{"compound": "Zr₂Mo₃C₃Sn₂", "space_group": "P3m1", "method": "vdW-DF-cx", "formation energy per atom [eV per atom]": 0.48}
{"compound": "BiSbTa2O4S4", "system": "sheet", "method": "DFT-HSE06", "computed smallest valence-to-conduction band gap at the same k-point [eV]": 3.093}
{"compound": "BaGaGeH", "space_group": "P3m1", "method": "PET-OMat-S (machine-learned potential)", "remark": "without LO-TO splitting", "top zone-centre optical mode [cm-1]": 1137}
{"compound": "SrHfZn₆Ge₃", "space_group": "P-6", "system": "biaxially strained by +0.8% in the (0001) plane", "method": "DFT-PBEsol", "average volume per atom [Å³/atom]": 17.6}
{"compound": "Cd₃HgTe₄", "space_group": "P-43m", "system": "pressurized to 4 GPa", "method": "Stillinger-Weber (force field)", "average volume per atom [Å³/atom]": 31.2}
{"compound": "NaCl-type yttrium monoselenide", "method": "PET-OMat-S (machine-learned potential)", "longitudinal acoustic velocity (polycrystalline average) [km/s]": 4.095, "polycrystalline transverse sound velocity [km/s]": 1.713, "Debye characteristic temperature from elastic data [K]": 200.0}
{"compound": "ScRh₆C₂Te₂", "space_group": "Pm", "method": "PET-OMAD-S (machine-learned potential)", "average volume per atom [Å³/atom]": 15.1}
{"compound": "SnZnTe2", "space_group": "Cm", "method": "MACE-MPA-0 (machine-learned potential)", "lowest zone-center optical phonon frequency (negative if imaginary) [cm-1]": 50.59}